Simulation summary

[r2SCAN+rVV10 with HSE06 band edges] I-42d ZnSnP2(110) on P-4m2 CdZnTe2(100) [zincblende (110)]: valence band step from CdZnTe2 to ZnSnP2 = 0.36 eV, conduction band step from CdZnTe2 to ZnSnP2 = 0.55 eV
[r2SCAN with hybrid band edges] GaN covered by a-Ba0.7Sr0.3O (remark: a learned potential made the glass): valence band step from Ba0.7Sr0.3O to GaN = -0.083 eV